Simulation summary

amorphous InZnO_x (In/Zn = 2/1), In atom (neighbours O at 2.01, 2.01, 2.05 and 2.08 Å; nearest metal In at 3.06 Å; 2.52 Å from the defect) at an O vacancy (charge +2; the missing O was bonded to 4 In; nearest metals In at 2.4 Å, In at 2.5 Å, In at 2.5 Å, In at 2.7 Å and Zn at 3.5 Å); LAK on r2SCAN geometries (remark: such values missed their lab check, which had only other elements; a learned potential made the glass); ¹¹⁵In C_Q 255 MHz; quadrupole asymmetry parameter η 0.20
amorphous InGaO_x (In/Ga = 3/1), In atom (bonded to 6 O at 2.10 to 2.36 Å) (the highest in coupling of 3 such), defect-free, quenched sample 8; r2SCAN with semicore states (remark: such values missed their lab check, which had only other elements; a learned potential made the glass; the sign means little, as η is near 1); ¹¹⁵In C_Q 163 MHz